Computed values

Formula, Space group, Case, Theory, Remark, E_f [eV]
PrBi2O4I, P4/mmm, "neutral I vacancy, 32-atom cell, from the pure elements", MS0, doubtful: it includes the strain energy of another functional's geometry, 2.7
ordered Sn0.1875Ge0.8125, Cm, "neutral Ge vacancy defect (Vac_Ge) (site 7 of 13), 48-atom simulation cell, Sn-rich chemical potentials", r2SCAN, doubtful: a label or description may not fit the structure that was computed, 2.4
La2NiZnO6, C2/m, "neutral Zn vacancy, 40-atom cell, from the pure elements", MS1, doubtful: it includes the strain energy of another functional's geometry, 4.8
Al3 Nb1 Ni2, P4/mmm, "neutral Al vacancy defect (Vac_Al) (8-fold site), 24-atom host supercell, chemical potentials taken from the elemental phases", r2SCAN, -, 3.0